Simulation summary

HISS predicts that the (10-10) surface of IrPd2Te6 (space group P-31m) (6.2 Å film) has a workfunction of 5.21 eV. hybrid DFT (HSE06) predicts that a (100)-oriented surface of orthorhombic Mg5Sb (space group Cmmm, orthorhombic) (film 8.9 angstroms in thickness) has a workfunction of 3.82 eV. DFT (PBEsol) predicts that a (101) surface slab of Au3Zr2Mg (~12 Å thick ({301} of the parent tetragonal lattice), outermost Au replaced by Ag) has a workfunction of 3.89 eV. DFT (PBEsol) gives a (001)-oriented surface of orthorhombic Sc3Se (space group Cmcm, orthorhombic) (film 12.7 angstroms in thickness) a workfunction of 3.26 eV. HSE12 predicts that a (110)-oriented surface of cubic SnAgPd2 (space group Fm-3m, cubic) (film 4.5 angstroms in thickness) has a workfunction of 4.47 eV. r²SCAN+SOC predicts that a (110)-oriented surface of tetragonal SnCuSb2 (space group I-42d, tetragonal) (film 10.9 angstroms in thickness) has a workfunction of 4.73 eV. DFT (PBEsol) gives substitutional selenium on the astatine site (2-fold site) in a sheet of LaAt3 (1 out of 24) (remark: doubtful) a workfunction of 5.37 eV. hybrid DFT (HSE06) predicts that a (111)-oriented surface of cubic Sc6Mg2N (space group Fm-3m, cubic) (film 15.7 angstroms in thickness) has a workfunction of 4.04 eV. r²SCAN+SOC predicts that a (001)-oriented surface of orthorhombic Sn2Cu (space group Pnma, orthorhombic) (film 11.7 angstroms in thickness) has a workfunction of 4.58 eV. DFT (r2SCAN) gives the (11-20) surface of Ti4CuAl3 (space group R3m) (7.1 Å film) a workfunction of 3.58 eV. DFT (PBEsol) predicts that a (101)-oriented surface of tetragonal Sn4AuNi (space group P4/mmm, tetragonal) (film 3.7 angstroms in thickness) has a workfunction of 4.27 eV. SOGGA gives a (010)-oriented surface of monoclinic GaAu2Mg3Ca2 (space group Cm, monoclinic) (film 10.9 angstroms in thickness) a workfunction of 3.32 eV. DFT (PBEsol) predicts that a (110)-oriented surface of tetragonal Pt4Ta3 (space group I4/mmm, tetragonal) (film 4.7 angstroms in thickness) has a workfunction of 4.71 eV. hybrid DFT (HSE06) predicts that a (100)-oriented surface of orthorhombic BiRhCa (space group Pnma, orthorhombic) (film 14.6 angstroms in thickness) has a workfunction of 4.12 eV. r²SCAN+rVV10 gives a sheet of PtNb2Te6 (space group C2/m) (1 layer) a workfunction of 4.78 eV. hybrid DFT (HSE06) predicts that a (100)-oriented surface of tetragonal Ga2ZnCuLa (space group I-4m2, tetragonal) (film 8.5 angstroms in thickness) has a workfunction of 3.56 eV. DFT (PBEsol) predicts that a (100)-oriented surface of orthorhombic Co2SrGeN (space group Cmcm, orthorhombic) (film 5.8 angstroms in thickness) has a workfunction of 3.80 eV. DFT (PBEsol) gives a (010)-oriented surface of monoclinic HfSc2Ca3As6 (space group C2/m, monoclinic) (film 5.9 angstroms in thickness) a workfunction of 4.01 eV. HSE12 predicts that a (010)-oriented surface of monoclinic Ga2In2La3 (space group C2/m, monoclinic) (film 4.1 angstroms in thickness) has a workfunction of 2.44 eV. rVV10 gives a sheet of Ni5AlSe2 (space group I4/mmm) (2 layers) a workfunction of 4.90 eV. r²SCAN+rVV10 gives a 2D slab of rhombohedral TaHf2Se6 (space group R-3, rhombohedral) (1-layer) a workfunction of 5.00 eV. DFT (PBEsol) predicts that the (11-20) surface of SrCa2Mg2Ga2 (space group R-3m) (4.8 Å film) has a workfunction of 3.02 eV. BLYP predicts that a (001)-oriented surface of triclinic MoNb2Ti4 (space group P-1, triclinic) (film 18.1 angstroms in thickness) has a workfunction of 3.10 eV. DFT (r2SCAN) predicts that a (100) surface slab of InNi2Sc2 (thickness: approx. 7 Å, indexing: ordered cell, substitution: Pd for outermost Ni) has a workfunction of 3.46 eV.